r²SCAN+rVV10 run on two MoSSe layers stacked halfway between AbA BcB and AbA CaC, the top one Se-Mo-S and the bottom one S-Mo-Se from below, 1 GPa out-of-plane compression, bottom-to-top site notation, anions capitalized (remark: not checked against measurements) finished: enthalpy relative to AbA BcB stacking = 18.86 meV per unit cell, perpendicular distance between facing atomic planes of neighbouring layers = 3.280 Å